crystal, case, theory, remark, result
"InMe3 adsorbed on Pt(111), with a quarter layer of O in fcc hollows (2×2)", "coverage 0.94 per nm², reacted: split into InCH3 (on O and Pt), CH3 (on Pt) and CH3 (on O), 2 In-C bonds opened", rev-vdW-DF2, not checked against measurements; other products may be lower, "ΔE_ads, reactive, from the gas phase (exothermic < 0) -3.87 eV"
SiH3OCH(CH3)2(ads) → SiH2OCH(CH3)2(ads) + H(ads) on Ti5Si3(0001) with mixed Si/Ti termination, -, optB88-vdW//rev-vdW-DF2, "the same calculation in rev-vdW-DF2 missed its lab check; the program warned about an electronic state; the saddle has no imaginary mode on a rigid slab; the barrier may be too low, as DFT didn't follow the whole path; it probably has a faster way to split; the saddle is mainly another motion than the bond's breaking", activation energy from the adsorbed reactant 0.37 eV
hafnon (hafnium silicate), "vanadium on the hafnium site, lowest-energy configuration for each charge state", DD-r2SCAN, not checked against measurements, relaxation volume ΔV_rel of the 0 charge state -7.8 Å³
cubic boron phosphide, Ag_B, HSE06, less sure for a partly filled d or f shell, ε(+/0) − Ev 0.53 eV; Ec − ε(+/0) 1.43 eV; ε(0/-) − Ev 1.06 eV; Ec − ε(0/-) 0.90 eV
vitreous In2O3, "reaction In-O + NH3 → In-NH2 + H-O of one molecule with one In-O bond, at one representative 2.24 Å In–O bond, attacked In coordinated by 6 O, leaving O by 4 In at 99°, 100° and 103° to that bond", rev-vdW-DF2 on r2SCAN+rVV10 geometries, not checked against measurements; a learned potential made the glass; other bonds change too; the search is unsure in glasses with a metal; includes a lasting rearrangement of the glass, relative energy ΔE of the reactant complex (free gas + empty glass = 0) 2.01 eV
an NbOI2-type monolayer of NbOF2, "in a form with no polar shift, on the polar form's lattice", PBEsol, not checked against measurements, total energy with respect to the polar structure 11.42 meV per 8-atom cell
bare tungsten (110) substrate, "band of the bend of CH bonded to two C and W (mixed with the C-C stretch of CH bonded to two C and W; the 4th highest in wavenumber of 7 such; 2 modes per cell) at the reacting site after the step aniline → NHPh* + H* (aniline dissociates at a bond to H), A_cell = 1.1 nm²", r2SCAN+rVV10, such values missed their lab check in r2SCAN+rVV10; the product may have lower forms, harmonic wave number of the lowest-energy mode in the band 954 cm⁻¹; maximum harmonic wavenumber among the band's modes 974 cm⁻¹
"Ge(100)-(2×1), with one OH and one H on each dimer, and every OH on the same side of the row", "C atom (in C2H5Zn; bonded to 3 H and C) of the adsorbed product of the step O-H* + ZnEt2 → O-ZnEt* + C2H6, coverage 0.78 per nm²", PBEsol ΔSCF on r2SCAN+rVV10 geometries, "its lab check passed, but had no case like this; the product may have lower forms", "C 1s core ionization energy (relative to the vacuum level of the surface with no adsorbate, calibrated using one experimental peak) 289.43 eV"
m-zirconia, "F_O–Y_Zr center, charge -1, spin 1/2, on the O site with 3 Zr at a mean 2.09 Å, about C1 symmetry, nucleus: Zr with 7 O at 2.08 to 2.26 Å, 3.24 Å from the atom with the most spin", DD-PBE0 on HSE06 geometries, not checked against measurements, e²qQ/h (⁹¹Zr) -15.2 MHz
cubic ZnS (F-43m) with Br at 6.25% of the S positions and a dopant density of 1.6 × 10²¹ /cm³, "periodically repeated neutral dopants, lattice constants fixed at the undoped r2SCAN values, no SOC", r2SCAN, not checked against measurements, free-electron-to-donor ratio n/ND 1
a free-standing (001) film of 6 cation layers cut from polar orthorhombic (Pca21) Hf0.5Zr0.5O2, "polar axis c, Hf and Zr in alternate planes, 1×2 cell, with 2 × (OH⁻ added on the positive face and H⁺ added on the negative face), doped with 2 Ga for Hf and 1 O vacancy per 53 Å² cell, dopants in the outermost cation layer at the polarization's negative face", LDA on r2SCAN+rVV10 geometries, not checked against measurements; includes a lasting rearrangement of the host, "E_sol(Ga) per Ga, β-Ga2O3 absorbed, monoclinic HfO2 expelled -0.145 eV per Ga"
amorphous Cu50Zr50 with one Cu atom replaced by K, site-averaged, r2SCAN, not checked against measurements; a learned potential made the glass, substitution energy with bulk K and bulk Cu as reference states 4.23 eV
O interstitial near the amorphous SiO2/amorphous InGaZnO4 interface, "distance to interface 1 = 1.8 Å, in a-SiO2, CN(Si) = 2 at q = +2, CN(Si) = 2 at q = -2", HSE06, one site in one model; this method missed its lab check; includes rebonding, ΔQ (0/-2) 14.8 amu^½ Å
amorphous InGaZnO4 with a low mass density of 5.53 g cm⁻³, "O atom (bonded to 2 In, 1 Ga and 1 Zn; 2.89 Å from the defect) at interstitial H (charge +1; as a hydroxyl; nearest metals In at 2.5 Å, In at 2.6 Å, Ga at 2.9 Å, In at 3.2 Å and In at 3.5 Å)", r2SCAN, "not checked against measurements; a learned potential made the glass; without the cell's charged background, about 0.2 eV higher per unit of positive charge; with the core hole its sign may differ", initial-state ΔBE(O 1s) vs. the O mean in the defect-free film -0.02 eV; initial-state chemical shift of the O 1s XPS binding energy from the same atom's defect-free value 0.10 eV
adsorbate-free Ir(111) surface, "ordered monolayer of the alkyne C12H5F17 (R-C≡CH → RCC* + ½ H2, R = 1H,1H,2H,2H-perfluorodecyl), 3.14 × 10¹⁴ molecules/cm², 2 per cell", rev-vdW-DF2, this kind of calculation missed its lab check; such changes were mostly too negative, work-function modification Δϕ due to the coating -0.47 eV
amorphous SiO2 bearing 4.1 OH groups per square nanometer, "C atom (in CH4Si; bonded to 3 H and Si) of the adsorbed product of the step O-H* + O-SiH2Me* → (O)2SiHMe* + H2 (earlier: SiH3Me binds at O-H and loses H as H2), adsorbed at a surface density of 0.69 × 10¹⁴ per cm²", r2SCAN on r2SCAN+rVV10 geometries, "one small patch, and a learned potential made the glass; the surface is metastable, as it has a lower form; the product may have lower forms", "ground-state QTAIM charge of C -0.78 e; C Bader charge (core-hole state, incl. hole charge) -1.43 e; Bader electrons gained by the adsorbate upon core-hole creation (overestimates the charge transfer) 0.12"